Calculated properties

At the r2SCAN+rVV10 level, ScP2S6 [R3] shows an elastic constant C11 of 56.8 GPa, an elastic constant C12 of 23.7 GPa, an elastic constant C13 of 5.2 GPa, an elastic constant C33 of 32.2 GPa, an elastic constant C44 of 5.4 GPa and an elastic constant C14 of -1.0 GPa.
At the r²SCAN level, Y2MnPt3Al4 [P-4m2] shows an elastic constant C11 of 144 GPa, an elastic constant C12 of 109 GPa, an elastic constant C13 of 104 GPa, an elastic constant C33 of 175 GPa, an elastic constant C44 of 51.1 GPa and an elastic constant C66 of 49.7 GPa.
At the r²SCAN level, Ta4NiSi [P4/mcc] shows an elastic constant C11 of 387 GPa, an elastic constant C12 of 153 GPa, an elastic constant C13 of 139 GPa, an elastic constant C33 of 422 GPa, an elastic constant C44 of 140 GPa and an elastic constant C66 of 138 GPa.
At the r2SCAN+rVV10 level, Th(SO4)(TeO3) [P2_1/c] shows an elastic constant C44 of 36.7 GPa, an elastic constant C55 of 26.9 GPa, an elastic constant C66 of 32.8 GPa, an elastic constant C15 of -8.2 GPa, an elastic constant C25 of 0.8 GPa and an elastic constant C35 of 0.4 GPa.
At the r²SCAN level, NdCoGe2 [Cmcm] shows an elastic constant C11 of 165 GPa, an elastic constant C12 of 59.8 GPa, an elastic constant C13 of 57.7 GPa, an elastic constant C22 of 145 GPa, an elastic constant C23 of 83.5 GPa and an elastic constant C33 of 184 GPa.
According to r²SCAN, Mg6RhAg5 [Immm] has an elastic constant C44 of 54.8 GPa, an elastic constant C55 of 12.2 GPa and an elastic constant C66 of 55.2 GPa.
At the r²SCAN level, ScNiRuGa [F-43m] shows an elastic constant C11 of 257 GPa, an elastic constant C12 of 123 GPa and an elastic constant C44 of 86.9 GPa.
According to r²SCAN, CaFeCoGe2 [I-4m2] has an elastic constant C11 of 162 GPa, an elastic constant C12 of 30.1 GPa, an elastic constant C13 of 55.9 GPa, an elastic constant C33 of 149 GPa, an elastic constant C44 of 59.6 GPa and an elastic constant C66 of 59.9 GPa.
At the r²SCAN level, CaRuZn3 [Cmcm] (remark: elastically unstable) shows an elastic constant C11 of 110 GPa, an elastic constant C12 of 69.0 GPa, an elastic constant C13 of 50.3 GPa, an elastic constant C22 of 169 GPa, an elastic constant C23 of 69.2 GPa and an elastic constant C33 of 112 GPa.
At the r2SCAN+rVV10 level, AgHg2GaTe4 [I-42m] shows an elastic constant C11 of 58.8 GPa, an elastic constant C12 of 39.6 GPa, an elastic constant C13 of 40.3 GPa, an elastic constant C33 of 56.4 GPa, an elastic constant C44 of 21.3 GPa and an elastic constant C66 of 21.5 GPa.
According to r2SCAN+rVV10, Sr5SnSe6 [C2/m] has an elastic constant C11 of 85.0 GPa, an elastic constant C12 of 24.6 GPa, an elastic constant C13 of 34.3 GPa, an elastic constant C22 of 84.9 GPa, an elastic constant C23 of 34.3 GPa and an elastic constant C33 of 75.3 GPa.
According to r²SCAN, Sc8CP3S4 [R-3m] has an elastic constant C11 of 210 GPa, an elastic constant C12 of 54.3 GPa, an elastic constant C13 of 62.8 GPa, an elastic constant C33 of 191 GPa, an elastic constant C44 of 85.5 GPa and an elastic constant C14 of -14.9 GPa.
According to r²SCAN, Ca2PdCu [P2_1/m] has an elastic constant C44 of 28.8 GPa, an elastic constant C55 of 21.2 GPa, an elastic constant C66 of 29.4 GPa, an elastic constant C15 of -1.2 GPa, an elastic constant C25 of 1.0 GPa and an elastic constant C35 of 3.1 GPa.
According to r²SCAN, Y5PSe4 [I4/mmm] has an elastic constant C11 of 145 GPa, an elastic constant C12 of 79.0 GPa, an elastic constant C13 of 41.6 GPa, an elastic constant C33 of 142 GPa, an elastic constant C44 of 30.0 GPa and an elastic constant C66 of 93.6 GPa.
At the r²SCAN level, B2 ZrIr (remark: elastically unstable) shows an elastic constant C11 of 177 GPa, an elastic constant C12 of 215 GPa and an elastic constant C44 of 56.0 GPa.
At the r2SCAN+U level, GdNiB5O10 [P2_1/c] shows an elastic constant C11 of 230 GPa, an elastic constant C12 of 112 GPa, an elastic constant C13 of 138 GPa, an elastic constant C22 of 284 GPa, an elastic constant C23 of 126 GPa and an elastic constant C33 of 291 GPa.
At the r²SCAN level, Ca3Ga4O9 [Cmm2] shows an elastic constant C11 of 191 GPa, an elastic constant C12 of 77.1 GPa, an elastic constant C13 of 61.5 GPa, an elastic constant C22 of 163 GPa, an elastic constant C23 of 60.0 GPa and an elastic constant C33 of 184 GPa.
At the r²SCAN level, ordered MnAs0.5P0.5 [P-6m2] shows an elastic constant C11 of 128 GPa, an elastic constant C12 of 34.3 GPa, an elastic constant C13 of 50.2 GPa, an elastic constant C33 of 144 GPa and an elastic constant C44 of 71.8 GPa.
According to r²SCAN, Sr2Pd3In2 [C2/m] has an elastic constant C44 of 14.7 GPa, an elastic constant C55 of 18.5 GPa, an elastic constant C66 of 28.1 GPa, an elastic constant C15 of -2.9 GPa, an elastic constant C25 of -1.3 GPa and an elastic constant C35 of -2.8 GPa.
According to r²SCAN, Y6SbAs2S3 [C2/m] has an elastic constant C46 of -11.0 GPa.
According to r2SCAN+rVV10, BaY2Te4 [Pnma] has an elastic constant C44 of 27.7 GPa, an elastic constant C55 of 18.0 GPa and an elastic constant C66 of 22.8 GPa.
According to r2SCAN+rVV10, Eu4OI6 [P6_3mc] has an elastic constant C11 of 51.2 GPa, an elastic constant C12 of 22.9 GPa, an elastic constant C13 of 19.7 GPa, an elastic constant C33 of 50.1 GPa and an elastic constant C44 of 12.9 GPa.
According to r²SCAN, Y6AsP2Se3 [C2/m] has an elastic constant C44 of 84.3 GPa, an elastic constant C55 of 48.1 GPa, an elastic constant C66 of 43.2 GPa, an elastic constant C15 of 19.7 GPa, an elastic constant C25 of -9.6 GPa and an elastic constant C35 of -6.7 GPa.
According to r²SCAN, CrGa4 [Im-3m] has an elastic constant C11 of 188 GPa, an elastic constant C12 of 57.4 GPa and an elastic constant C44 of 80.3 GPa.
At the r²SCAN level, Ta5NbC4 [C2/m] shows an elastic constant C46 of -31.0 GPa.
According to r²SCAN, Rh3Si [I4/mcm] has an elastic constant C11 of 353 GPa, an elastic constant C12 of 170 GPa, an elastic constant C13 of 205 GPa, an elastic constant C33 of 419 GPa, an elastic constant C44 of 79.6 GPa and an elastic constant C66 of 107 GPa.
According to r2SCAN+rVV10, Ba3GaS4Br [Pnma] has an elastic constant C11 of 70.8 GPa, an elastic constant C12 of 27.7 GPa, an elastic constant C13 of 29.2 GPa, an elastic constant C22 of 91.2 GPa, an elastic constant C23 of 36.0 GPa and an elastic constant C33 of 61.6 GPa.
According to r²SCAN, Ca3PtZn8 [R-3m] has an elastic constant C11 of 110 GPa, an elastic constant C12 of 48.8 GPa, an elastic constant C13 of 48.5 GPa, an elastic constant C33 of 151 GPa, an elastic constant C44 of 43.8 GPa and an elastic constant C14 of 5.8 GPa.
At the r²SCAN level, ErAu [Cmcm] shows an elastic constant C11 of 117 GPa, an elastic constant C12 of 69.4 GPa, an elastic constant C13 of 75.1 GPa, an elastic constant C22 of 154 GPa, an elastic constant C23 of 88.9 GPa and an elastic constant C33 of 139 GPa.
According to r²SCAN, Cu2CdGeTe2S2 [Fmm2] has an elastic constant C11 of 100 GPa, an elastic constant C12 of 29.5 GPa, an elastic constant C13 of 52.2 GPa, an elastic constant C22 of 109 GPa, an elastic constant C23 of 46.9 GPa and an elastic constant C33 of 78.9 GPa.
At the r2SCAN+rVV10 level, RbEuAsS3 [P2_1/c] shows an elastic constant C11 of 47.9 GPa, an elastic constant C12 of 17.2 GPa, an elastic constant C13 of 16.4 GPa, an elastic constant C22 of 50.6 GPa, an elastic constant C23 of 21.3 GPa and an elastic constant C33 of 40.8 GPa.
At the r²SCAN level, Y6MoO12 [R-3] shows an elastic constant C15 of 7.6 GPa.